Calculated properties

Au4In4Sn3Sb in Pm | SCAN (remark: doubtful: it includes the strain energy of another functional's geometry) | formation energy referenced to the Amm2 phases of AuInSn and AuInSb 5.598 meV per atom